Computed values

Sn2CuPt in P-6m2, no. 187 by PBEsol -> density of states within about 0.4 eV of the Fermi energy 0.368 states/eV per atom
AgScGe in P-62m, no. 189 by PBEsol -> density of states within about 0.4 eV of the Fermi energy 0.246 states/eV per atom
Ti4Si3Ge in Fmmm, no. 69, neutral V_Ti defect (site 2 of 2), 32-atom cell by LAK -> density of states within about 0.4 eV of the Fermi energy 0.592 states/eV per atom
GeSi3C3Sn in P3m1, no. 156, Al_Si defect (next to 3 C), 1 in 12 by PBEsol (remark: doubtful) -> density of states within about 0.4 eV of the Fermi energy 0.106 states/eV per atom
TiWTe4 in P-6m2, no. 187, Sb_Te defect (next to 3 W), 1 in 16 by LDA -> density of states within about 0.4 eV of the Fermi energy 0.583 states/eV per atom
MoNb3N4 in Pmm2, no. 25 by PBEsol -> density of states within about 0.4 eV of the Fermi energy 0.250 states/eV per atom
face-centered cubic aluminum, neutral H_i defect, 27-atom cell by PBE+D3(BJ) (remark: doubtful) -> density of states within about 0.4 eV of the Fermi energy 0.420 states/eV per atom
MoNbHf2N4 in P-6m2, no. 187, neutral Mo_Hf defect, 32-atom cell by PBEsol -> density of states within about 0.4 eV of the Fermi energy 0.395 states/eV per atom